Calculated properties

| compound | space group | method | remark | E_mix (ref. LaAlO3 and YAlO3, both R-3c) [meV per atom] |
|---|---|---|---|---|
| LaYAl2O6 | R32, No. 155 | WC | doubtful: it includes the strain energy of another functional's geometry | 15.39 |